r2SCAN+rVV10 gives the band of the Si-O stretch of OH bonded to Si (mixed with the motion of the slab's own bonds; the lower in wavenumber of 2 such; 2 modes per cell) at the reacting site after the step O-H* + SiMe3(NEt2) → O-SiMe2(NEt2)* + CH4 on α-cristobalite SiO2(101) with 4.9 single silanols per nm² (1.6 nm² cell) (remark: not checked against measurements; the product may have lower forms) an infrared intensity (per cell, field normal to the surface) of 110 km/mol. DFT-PBEsol predicts that the band of the Si-H stretch of SiH3 bonded to Si (one mode per cell) at the reacting site after the step Si2H6(g) → SiH3* + SiH3* (at two bonded surface atoms (bare Si and bare Ge)) on otherwise hydrogen-covered silicon (110) face (1.3 nm² surface cell) (remark: not checked against measurements; the product may have lower forms; rough, from few k-points) has an infrared intensity (per cell, summed over both in-plane directions) of 270 km/mol.